formula, system, method, remark, infrared band strength per cell for out-of-plane polarisation [km/mol]
pristine Si(001)(2×1), "band of the umbrella of CH3 bonded to Si (one mode per cell) at the reacting site after the step SiH3CH3(g) → SiH2CH3* + H* (at the two atoms of one dimer (bare Si and bare Si)), computational cell 2.4 nm² in area", rev-vdW-DF2, not checked against measurements; the product may have lower forms, 0.4
(101) surface of α-cristobalite SiO2 with 4.9 Q³ silanols/nm², "band of the antisymmetric C-H stretch of CH3 bonded to Si (2 modes per cell) at the reacting site after the step O-H* + SiMe2(NMe2)2 → O-SiMe(NMe2)2* + CH4, computational cell 1.6 nm² in area", rev-vdW-DF2, not checked against measurements; the product may have lower forms, 4.8